We ran PBE0-D3(BJ)/SMD//B3LYP-D4 on the aqueous cleavage of the Si-H bond of Si(OSiH3)3-H (a cluster model of silicon's native oxide) by HF (3 further explicit waters, etchant at 1 mol/L, associative path) (remark: this method missed its lab check) and found that its free energy of activation ΔG_act (25 °C, max. rise from reactants or any prior minimum) is 79.4 kJ mol⁻¹ and its log₁₀(k_TST/s⁻¹) per bond (25 °C, [etchant] = 1 M) is -1.1. We ran r2SCAN+rVV10 on the α-PbO2 form of TiO2 co-doped on the Ti sublattice with 2 La and 1 W per 8 formula units (most stable arrangement identified, cell fully relaxed at 0 GPa) (remark: this method missed its lab check; the rutile cell is partly reconstructed; the α-PbO2-type cell is partly reconstructed; these methods wrongly put other TiO2 phases below rutile; the α-PbO2-type cell's phonons weren't tested) and found that its E − E_rutile is -256.3 meV per formula unit. When amorphous indium gallium zinc oxide (In:Ga:Zn = 1:4:1 in atomic ratio) with interstitial hydrogen (averaged across samples) is calculated with DD-PBE0 + transition-state theory with r2SCAN prefactors (remark: a learned potential made the glass; the activation energy is too high, to judge by measurements), the activation energy of the defect diffusion coefficient, charge +1, 100–400 °C is 1.41 eV. When Mo(CO)6 adsorbed on a full inhibitor layer of ethanol (bound by EtOH → C2H5O* + ½ H2; 5.9 per nm²) on pristine Mo(110) (1.54 nm² of surface per supercell) is calculated with transition-state theory on optB88-vdW//r2SCAN+rVV10 (remark: not checked against measurements; with estimated vibrations), the lg(k_des/s⁻¹), molecular desorption, T = 150 °C is 10.9, the lg(k_des/s⁻¹), molecular desorption, T = 250 °C is 12.0 and the lg(k_des/s⁻¹), molecular desorption, T = 350 °C is 12.7.